C10H8N2OS2 (P-1) was studied in r²SCAN+rVV10, where its n(N 2p) per atom summed over filled states equals 3.2, its occupied N 2p band centre relative to the VBM equals -4.00 eV, its n(S 3p) per atom summed over filled states equals 3.7 and its occupied S 3p band centre relative to the VBM equals -3.27 eV.

rhombohedral NaMgFe(SO₄)₃ (No. 148) was studied in r²SCAN+U, where its n(Fe 3d) per atom summed over filled states equals 5.6, its occupied Fe 3d band centre relative to the VBM equals -6.13 eV, its n(S 3p) per atom summed over filled states equals 1.2, its occupied S 3p band centre relative to the VBM equals -6.31 eV, its n(O 2p) per atom summed over filled states equals 5.0 and its occupied O 2p band centre relative to the VBM equals -3.07 eV.

Within r2SCAN, tetragonal BaNd₂PdO₅ (barium neodymium palladium oxide) (No. 127) is found to have a n(Ba 5p) per atom summed over filled states of 5.9, an occupied Ba 5p band centre relative to the VBM of -11.61 eV, a n(Nd 5d) per atom summed over filled states of 1.3, an occupied Nd 5d band centre relative to the VBM of -2.83 eV, a n(Pd 4d) per atom summed over filled states of 8.5 and an occupied Pd 4d band centre relative to the VBM of -2.24 eV.

Within r²SCAN+rVV10, monoclinic Pb₂CeF₈ (lead cerium fluoride) (No. 12) is found to have a n(Ce 4f) per atom summed over filled states of 0.8, an occupied Ce 4f band centre relative to the VBM of -2.51 eV, a n(F 2p) per atom summed over filled states of 5.5 and an occupied F 2p band centre relative to the VBM of -2.69 eV.

trigonal C₄H₁₂Cl₉NW₃ (No. 164) was studied in r²SCAN+rVV10, where its n(C 2p) per atom summed over filled states equals 3.1, its occupied C 2p band centre relative to the VBM equals -6.32 eV, its n(Cl 3p) per atom summed over filled states equals 5.3 and its occupied Cl 3p band centre relative to the VBM equals -4.20 eV.

Within r2SCAN, orthorhombic intermetallic YSc (No. 62) is found to have a n(Y 4d) per atom summed over filled states of 2.2, an yttrium 4d band centre (filled states only, Fermi level at zero) of -1.06 eV, a n(Sc 3d) per atom summed over filled states of 1.7 and a scandium 3d band centre (filled states only, Fermi level at zero) of -0.87 eV.

trigonal Na₃Sr(BO₃)₂ (No. 164) was studied in r2SCAN, where its n(B 2p) per atom summed over filled states equals 1.1, its boron 2p band centre (filled states only, Fermi level at zero) equals -4.20 eV, its n(O 2p) per atom summed over filled states equals 5.0 and its oxygen 2p band centre (filled states only, Fermi level at zero) equals -2.62 eV.

Within r2SCAN, MnCoSn (Pmmn) is found to have a n(Mn 3d) per atom summed over filled states of 5.7, a manganese 3d band centre (filled states only, Fermi level at zero) of -2.78 eV, a n(Co 3d) per atom summed over filled states of 8.0, a cobalt 3d band centre (filled states only, Fermi level at zero) of -2.01 eV, a n(Sn 5s) per atom summed over filled states of 1.5 and a tin 5s band centre (filled states only, Fermi level at zero) of -8.18 eV.

Within r²SCAN+rVV10, orthorhombic Cs₂SrBr₄ (cesium strontium bromide) (No. 64) is found to have a n(Cs 5p) per atom summed over filled states of 6.0, an occupied Cs 5p band centre relative to the VBM of -6.43 eV, a n(Br 4p) per atom summed over filled states of 5.8 and an occupied Br 4p band centre relative to the VBM of -0.68 eV.

cubic intermetallic CrNiRuGa (No. 216) was studied in r2SCAN, where its n(Cr 3d) per atom summed over filled states equals 5.0, its chromium 3d band centre (filled states only, Fermi level at zero) equals -2.22 eV, its n(Ni 3d) per atom summed over filled states equals 8.8, its nickel 3d band centre (filled states only, Fermi level at zero) equals -2.48 eV, its n(Ru 4d) per atom summed over filled states equals 7.5 and its ruthenium 4d band centre (filled states only, Fermi level at zero) equals -2.83 eV.

Within r2SCAN, triclinic intermetallic Pd₄Pt₇In (No. 2) is found to have a n(In 5p) per atom summed over filled states of 2.1 and an indium 5p band centre (filled states only, Fermi level at zero) of -4.64 eV.

orthorhombic K₂Mn(SO₄)F₃ (No. 60) was studied in r²SCAN+U, where its n(O 2p) per atom summed over filled states equals 4.9, its occupied O 2p band centre relative to the VBM equals -3.37 eV, its n(F 2p) per atom summed over filled states equals 5.7 and its occupied F 2p band centre relative to the VBM equals -3.63 eV.

Within r2SCAN, tetragonal Fr₃PdF₇ (francium palladium fluoride) (No. 127) is found to have a n(Pd 4d) per atom summed over filled states of 7.5, an occupied Pd 4d band centre relative to the VBM of -4.06 eV, a n(F 2p) per atom summed over filled states of 5.6 and an occupied F 2p band centre relative to the VBM of -2.88 eV.

tetragonal intermetallic BaPt₄Zn₉ (No. 140) was studied in r2SCAN, where its n(Ba 5p) per atom summed over filled states equals 6.0, its barium 5p band centre (filled states only, Fermi level at zero) equals -13.27 eV, its n(Pt 5d) per atom summed over filled states equals 9.4, its platinum 5d band centre (filled states only, Fermi level at zero) equals -3.31 eV, its n(Zn 3d) per atom summed over filled states equals 10 and its zinc 3d band centre (filled states only, Fermi level at zero) equals -7.47 eV.

rhombohedral Zr₂GeAs (No. 166) was studied in r2SCAN, where its n(Zr 4d) per atom summed over filled states equals 3.0, its zirconium 4d band centre (filled states only, Fermi level at zero) equals -3.02 eV, its n(Ge 4s) per atom summed over filled states equals 1.4, its germanium 4s band centre (filled states only, Fermi level at zero) equals -9.09 eV, its n(Ge 4p) per atom summed over filled states equals 3.1 and its germanium 4p band centre (filled states only, Fermi level at zero) equals -2.82 eV.

Within r2SCAN, In3SbO7 (Cmcm) is found to have a n(In 5s) per atom summed over filled states of 0.6, an occupied In 5s band centre relative to the VBM of -4.87 eV, a n(In 5p) per atom summed over filled states of 0.7, an occupied In 5p band centre relative to the VBM of -3.18 eV, a n(Sb 5s) per atom summed over filled states of 0.7 and an occupied Sb 5s band centre relative to the VBM of -8.20 eV.

Within r2SCAN, orthorhombic La₂CuAlS₅ (lanthanum copper aluminum sulfide) (No. 36) is found to have a n(S 3p) per atom summed over filled states of 4.7 and an occupied S 3p band centre relative to the VBM of -2.79 eV.

monoclinic intermetallic Sr₅Ag (No. 12) was studied in r2SCAN, where its n(Ag 4d) per atom summed over filled states equals 9.9 and its silver 4d band centre (filled states only, Fermi level at zero) equals -4.88 eV.

orthorhombic intermetallic Ba₂Ag₅Zn₅ (No. 47) was studied in r2SCAN, where its n(Ba 5p) per atom summed over filled states equals 6.0, its barium 5p band centre (filled states only, Fermi level at zero) equals -13.74 eV, its n(Ag 4d) per atom summed over filled states equals 9.9, its silver 4d band centre (filled states only, Fermi level at zero) equals -5.07 eV, its n(Zn 3d) per atom summed over filled states equals 10 and its zinc 3d band centre (filled states only, Fermi level at zero) equals -7.47 eV.

tetragonal LaMgSi (lanthanum magnesium silicide) (No. 129) was studied in r2SCAN, where its n(La 5d) per atom summed over filled states equals 2.3, its lanthanum 5d band centre (filled states only, Fermi level at zero) equals -2.11 eV, its n(La 4f) per atom summed over filled states equals 0.1, its lanthanum 4f band centre (filled states only, Fermi level at zero) equals -1.73 eV, its n(Si 3p) per atom summed over filled states equals 3.6 and its silicon 3p band centre (filled states only, Fermi level at zero) equals -2.51 eV.

Within r2SCAN, 6H-barium ruthenate is found to have a n(Ba 5p) per atom summed over filled states of 5.9, a barium 5p band centre (filled states only, Fermi level at zero) of -12.36 eV, a n(Ru 4d) per atom summed over filled states of 5.9, a ruthenium 4d band centre (filled states only, Fermi level at zero) of -4.01 eV, a n(O 2p) per atom summed over filled states of 5.0 and an oxygen 2p band centre (filled states only, Fermi level at zero) of -4.26 eV.

Within r2SCAN, monoclinic intermetallic Y₂Pd₂In₃ (No. 12) is found to have a n(Y 4d) per atom summed over filled states of 1.9, an yttrium 4d band centre (filled states only, Fermi level at zero) of -2.14 eV, a n(Pd 4d) per atom summed over filled states of 9.3, a palladium 4d band centre (filled states only, Fermi level at zero) of -3.45 eV, a n(In 5s) per atom summed over filled states of 1.1 and an indium 5s band centre (filled states only, Fermi level at zero) of -6.10 eV.

Within r²SCAN+rVV10, monoclinic C₁₀H₁₂N₂O₁₀S₂Zn (No. 14) is found to have a n(N 2p) per atom summed over filled states of 3.6, an occupied N 2p band centre relative to the VBM of -6.47 eV, a n(H 1s) per atom summed over filled states of 0.5, an occupied H 1s band centre relative to the VBM of -6.50 eV, a n(Zn 3d) per atom summed over filled states of 10 and an occupied Zn 3d band centre relative to the VBM of -3.78 eV.

Within r2SCAN, tetragonal TiMnNi₂Ir₂Al₂ (No. 115) is found to have a n(Ti 3d) per atom summed over filled states of 2.9, a titanium 3d band centre (filled states only, Fermi level at zero) of -3.16 eV, a n(Mn 3d) per atom summed over filled states of 5.6, a manganese 3d band centre (filled states only, Fermi level at zero) of -3.14 eV, a n(Ni 3d) per atom summed over filled states of 8.8 and a nickel 3d band centre (filled states only, Fermi level at zero) of -2.48 eV.